First-principles data

Calculations on WNiP$_2$ (P6$_3$/mmc) with DFT-r2SCAN yield a W RMS displacement per axis at 298 K of 0.054 Å, a Ni RMS displacement per axis at 298 K of 0.070 Å and a P RMS displacement per axis at 298 K of 0.061 Å.
Calculations on Ca$_3$LaP$_3$ (P2$_1$3) with DFT-r2SCAN yield a Ca RMS displacement per axis at 298 K of 0.100 Å, a La RMS displacement per axis at 298 K of 0.089 Å and a P RMS displacement per axis at 298 K of 0.095 Å.
With DFT-r2SCAN, we obtain for BaMn$_2$As$_2$ (I4/mmm) a Ba RMS displacement per axis at 298 K of 0.116 Å, a Mn RMS displacement per axis at 298 K of 0.096 Å and an As RMS displacement per axis at 298 K of 0.094 Å.
With DFT-r2SCAN, we obtain for Pb$_2$UO$_2$(PO$_4$)$_2$ (P$\bar{1}$) a Pb RMS displacement per axis at 298 K of 0.117 Å, a U RMS displacement per axis at 298 K of 0.085 Å, a P RMS displacement per axis at 298 K of 0.088 Å and an O RMS displacement per axis at 298 K of 0.121 Å.